WC-type ZrSe (P-6m2) by r²SCAN → elongation of the Wulff polyhedron 1, equilibrium morphology flatness 1, weighted surface energy of the Wulff shape 1.461 J m⁻², formation energy at a particle size of 5 nm -1.324 eV/atom, sphericity of the Wulff shape 0.96
Al₂Se₂SrTe₂ (Cccm) by r2SCAN+rVV10 → elongation of the Wulff polyhedron 1.78, equilibrium morphology flatness 1.086, largest {hkl} Wulff area fraction 55 %, weighted surface energy of the Wulff shape 0.38 J m⁻², formation energy at a particle size of 5 nm -1.108 eV/atom, sphericity of the Wulff shape 0.86